Computed values

DFT-r2SCAN predicts that Zr 3d core electrons in cubic zirconium nitride (reference: zirconium, in space group 194) has a binding energy relative to the Fermi level of 179.77 eV, a chemical shift of the core level of 0.97 eV, an initial-state core-level shift of 0.84 eV and a screening contribution to the core-level shift of 0.12 eV.
DFT-r2SCAN gives the Sc 2p core level of Sc6Cu2O (P21/c) (reference: scandium, in space group 194) a binding energy relative to the Fermi level of 398.68 eV, a chemical shift of the core level of 0.38 eV, an initial-state core-level shift of 0.22 eV and a screening contribution to the core-level shift of 0.17 eV.
DFT-HSE06 gives Nb 3d5/2 core electrons in C40 niobium digermanide a binding energy relative to the Fermi level of 202.03 eV.
DFT-r2SCAN predicts that Mg 2p core electrons in Mg1 Sn4 Te5 (R-3m) (reference: magnesium, in space group 194) has a binding energy relative to the Fermi level of 50.99 eV, a chemical shift of the core level of 1.49 eV, an initial-state core-level shift of 1.36 eV and a screening contribution to the core-level shift of 0.13 eV.
DFT-r2SCAN predicts that W 4f core electrons in V3 W5 (Im-3m) (reference: tungsten, in space group 229) has a binding energy relative to the Fermi level of 30.51 eV, a chemical shift of the core level of -0.89 eV, an initial-state core-level shift of -0.83 eV and a screening contribution to the core-level shift of -0.05 eV.
DFT-r2SCAN predicts that Sr 3d core electrons in Nb3 O12 Sr4 V1 (Im-3m) (reference: strontium, in space group 225) has a binding energy relative to the Fermi level of 134.88 eV, a chemical shift of the core level of 0.68 eV, an initial-state core-level shift of -0.44 eV and a screening contribution to the core-level shift of 1.12 eV.
DFT-r2SCAN gives Ta 4f core electrons in tantalum (P-421m) (reference: tantalum, in space group 229) a binding energy relative to the Fermi level of 21.91 eV, a chemical shift of the core level of 0.31 eV, an initial-state core-level shift of 0.22 eV and a screening contribution to the core-level shift of 0.09 eV.
DFT-r2SCAN gives the Ti 2p core level of Ti6O (P-31m) (reference: titanium, in space group 194) a binding energy relative to the Fermi level of 453.81 eV, a chemical shift of the core level of 0.01 eV, an initial-state core-level shift of -0.02 eV and a screening contribution to the core-level shift of 0.03 eV.
DFT-r2SCAN gives the Au 4f core level of Ca2Pd3AuIn2 (P3m1) (reference: gold, in space group 225) a binding energy relative to the Fermi level of 84.53 eV, a chemical shift of the core level of 0.53 eV, an initial-state core-level shift of 0.45 eV and a screening contribution to the core-level shift of 0.07 eV.
DFT-r2SCAN predicts that B 1s core electrons in B4 Cr1 Y1 (Pbam) (reference: ZrB2, in space group 191) has a binding energy relative to the Fermi level of 187.24 eV, a chemical shift of the core level of -0.66 eV, an initial-state core-level shift of -0.70 eV and a screening contribution to the core-level shift of 0.04 eV.
DFT-r2SCAN gives the Fe 2p core level of Fe5Si2B (I4/mcm) (reference: LaFePO, in space group 129) a binding energy relative to the Fermi level of 707.22 eV, a chemical shift of the core level of 0.42 eV, an initial-state core-level shift of 0.40 eV and a screening contribution to the core-level shift of 0.02 eV.
DFT-r2SCAN gives Mg 2p core electrons in Mg2 Si10 Sr11 (C2/m) (reference: magnesium, in space group 194) a binding energy relative to the Fermi level of 49.78 eV, a chemical shift of the core level of 0.28 eV, an initial-state core-level shift of -0.06 eV and a screening contribution to the core-level shift of 0.34 eV.
DFT-r2SCAN predicts that Nb 3d core electrons in CrB-type niobium monoboride (reference: niobium, in space group 229) has a binding energy relative to the Fermi level of 203.15 eV, a chemical shift of the core level of 0.85 eV, an initial-state core-level shift of 0.64 eV and a screening contribution to the core-level shift of 0.21 eV.
DFT-r2SCAN predicts that Cu 2p core electrons in Cu1 Pt7 (Fm-3m) (reference: copper, in space group 225) has a binding energy relative to the Fermi level of 931.73 eV, a chemical shift of the core level of -0.97 eV, an initial-state core-level shift of -1.25 eV and a screening contribution to the core-level shift of 0.27 eV.
DFT-r2SCAN gives Nb 3d core electrons in B4 Nb3 (Immm) (reference: niobium, in space group 229) a binding energy relative to the Fermi level of 203.45 eV, a chemical shift of the core level of 1.15 eV, an initial-state core-level shift of 1.03 eV and a screening contribution to the core-level shift of 0.12 eV.
DFT-r2SCAN gives Si 2p core electrons in Au4 La1 Si2 (Cmmm) (reference: silicon, in space group 227) a binding energy relative to the Fermi level of 99.42 eV, a chemical shift of the core level of 0.63 eV, an initial-state core-level shift of 1.11 eV and a screening contribution to the core-level shift of -0.48 eV.
DFT-r2SCAN gives the W 4f core level of WCo7 (P-6m2) (reference: tungsten, in space group 229) a binding energy relative to the Fermi level of 31.28 eV, a chemical shift of the core level of -0.12 eV, an initial-state core-level shift of 0.12 eV and a screening contribution to the core-level shift of -0.24 eV.
DFT-r2SCAN predicts that Ge 3d core electrons in cubic germanium selenide (reference: germanium, in space group 227) has a binding energy relative to the Fermi level of 30.35 eV, a chemical shift of the core level of 0.99 eV, an initial-state core-level shift of 1.11 eV and a screening contribution to the core-level shift of -0.11 eV.
DFT-r2SCAN predicts that S 2p core electrons in zirconium monosulfide (P4/nmm) (reference: 2H-TaS2, in space group 194) has a binding energy relative to the Fermi level of 162.94 eV, a chemical shift of the core level of 2.13 eV, an initial-state core-level shift of 1.98 eV and a screening contribution to the core-level shift of 0.15 eV.
DFT-r2SCAN predicts that Nb 3d core electrons in 2H-niobium diselenide (reference: niobium, in space group 229) has a binding energy relative to the Fermi level of 203.46 eV, a chemical shift of the core level of 1.16 eV, an initial-state core-level shift of 1.34 eV and a screening contribution to the core-level shift of -0.18 eV.
DFT-r2SCAN predicts that Si 2p core electrons in orthorhombic nickel monosilicide (Pnma) (reference: silicon, in space group 227) has a binding energy relative to the Fermi level of 99.33 eV, a chemical shift of the core level of 0.54 eV, an initial-state core-level shift of 0.90 eV and a screening contribution to the core-level shift of -0.36 eV.
DFT-r2SCAN gives Ir 4f core electrons in rutile-type iridium oxide (reference: iridium, in space group 225) a binding energy relative to the Fermi level of 61.61 eV, a chemical shift of the core level of 0.81 eV, an initial-state core-level shift of 0.59 eV and a screening contribution to the core-level shift of 0.22 eV.
DFT-r2SCAN predicts that In 3d core electrons in Ag1 In4 Mn1 S8 (R3m) (reference: indium, in space group 139) has a binding energy relative to the Fermi level of 444.27 eV, a chemical shift of the core level of 0.37 eV, an initial-state core-level shift of -0.28 eV and a screening contribution to the core-level shift of 0.66 eV.
DFT-r2SCAN predicts that Pt 4f core electrons in Ba1 Pt1 Si1 (P213) (reference: platinum, in space group 225) has a binding energy relative to the Fermi level of 72.05 eV, a chemical shift of the core level of 0.98 eV, an initial-state core-level shift of 0.10 eV and a screening contribution to the core-level shift of 0.88 eV.